Calculated properties

## CaZnSnN2 (Pbca)
DFT-r2SCAN results
ΔE_f: -0.57 eV/atom

## Pd3Te (I-4)
DFT-r2SCAN results
ΔE_f: -0.24 eV/atom

## V2Pd3 (Immm)
DFT-r2SCAN results
ΔE_f: -0.28 eV/atom

## MgGe2Bi2 (Pm)
r²SCAN+rVV10 results
ΔE_f: -0.04 eV/atom

## VO2F (P1)
r²SCANh results
ΔE_f: -2.62 eV/atom

## Cu4Si3 (P-3m1)
DFT-r2SCAN results
ΔE_f: 0.00 eV/atom

## Cu3ZnFe8O16 (P1)
r²SCAN+U results
ΔE_f: -1.49 eV/atom

## LiAl(SO3)2·10H2O (P1)
r²SCAN+rVV10 results
ΔE_f: -1.28 eV/atom